Calculated properties

Formula	Space group	System	Functional	Remark	Result
Mo2TiSe3Te3	Cm	-	rev-vdW-DF2	-	density of states within about 0.4 eV of the Fermi energy 0.390 states/eV per atom
Co8Ge	I4/mmm	neutral Co vacancy (next to 10 Co and 2 Ge), 27-atom cell	r²SCAN	-	density of states within about 0.4 eV of the Fermi energy 0.756 states/eV per atom; DOS spin polarization near E_F -61.57 %; total spin moment m_s of the cell 40.93 Bohr magnetons; maximum site-projected spin moment 1.935 Bohr magnetons
Sn7C	P-4m2	-	GGA-PBEsol	-	density of states within about 0.4 eV of the Fermi energy 0.280 states/eV per atom
SrRh2Ga2	I4/mmm	neutral interstitial N atom, supercell of 25 atoms	r²SCAN	-	density of states within about 0.4 eV of the Fermi energy 0.224 states/eV per atom
D019 Fe3Ga	-	substitutional Sc on the Ga site, site fraction 1/6	HSE06	-	density of states within about 0.4 eV of the Fermi energy 0.360 states/eV per atom; DOS spin polarization near E_F -30.75 %; total spin moment m_s of the cell 51.42 Bohr magnetons; maximum site-projected spin moment 3.096 Bohr magnetons
NbW3Ni4Ge4	Pm	-	LDA	-	density of states within about 0.4 eV of the Fermi energy 0.480 states/eV per atom
Y4SnBi2	I-42d	Al substituting for Sn, 1 in 4	r2SCAN+SOC	-	density of states within about 0.4 eV of the Fermi energy 0.837 states/eV per atom
PdNi2Si3	P4mm	-	HSEsol	-	density of states within about 0.4 eV of the Fermi energy 0.231 states/eV per atom
ZrCo3Si2	P6/mmm	neutral interstitial C atom, supercell of 36 atoms	r²SCAN	-	density of states within about 0.4 eV of the Fermi energy 0.513 states/eV per atom
Ta5Nb3C8	R-3m	Hf substituting for Nb (site 2 of 2), 16.7% Hf	GGA-PBEsol	-	density of states within about 0.4 eV of the Fermi energy 0.322 states/eV per atom
MgMnIn4S8	R3m	-	HISS	not the ground state	density of states within about 0.4 eV of the Fermi energy 0.000 states/eV per atom; maximum site-projected spin moment 4.601 Bohr magnetons
MnFe9CoPt	P4mm	substitutional Ag on the Fe site (site 2 of 6), site fraction 1/18	r2SCAN+rVV10	-	density of states within about 0.4 eV of the Fermi energy 0.594 states/eV per atom; DOS spin polarization near E_F -54.18 %; maximum site-projected spin moment 3.433 Bohr magnetons